First-principles data

r²SCAN+SOC run on BaSrZn4AlSn3 (I2_12_12_1) (remark: doubtful: it includes the strain energy of another functional's geometry) finished: mixing enthalpy with respect to P-4m2 Ba2Zn4AlSn3 and P-4m2 Sr2Zn4AlSn3 = 3.659 meV/atom